Calculated properties

Within DFT-r2SCAN, an O atom (bonded to 1 In, 1 Ga and 1 Zn; 2.90 Å from the defect) at interstitial H (charge -1; as H on metal; nearest metals Ga at 1.6 Å, Zn at 1.9 Å, Ga at 2.5 Å, Zn at 3.2 Å and Zn at 3.5 Å) in amorphous 1:3:6 indium-gallium-zinc oxide (remark: such values missed their lab check; a learned potential made the glass; usually not the lowest form at this charge) is found to have a ¹⁷O quadrupole coupling constant (C_Q) of 4.36 MHz and a ηQ of 0.56.